DFT results

crystal & space group & method & result \\
\hline
Ba4TeO3 & No. 221 & PET-OMAD-S (machine-learned potential) & bulk modulus 47 GPa \\
BaMgCu2Al2 & No. 164 & DFT-HSE06 & lowest optical phonon at the zone centre (negative if imaginary) 73.37 cm⁻¹ \\